First-principles data

ScCoSn (Fmmm, no. 69) / PBE / density of states within about 0.4 eV of the Fermi energy 0.993 states/eV per atom / spin polarization near the Fermi level 7.99 % / maximum atom-resolved spin moment 0.104 μB